{"formula": "ScGaAl2N4", "sg": "Pm, monoclinic", "case": "under +3% of biaxial strain in the (010) plane ({11-20} on the underlying hexagonal axes)", "xc": "HSE", "calculated largest Eg near the Fermi energy [eV]": 4.037, "calculated energy of the lowest unoccupied state relative to the highest occupied state [eV]": 4.037}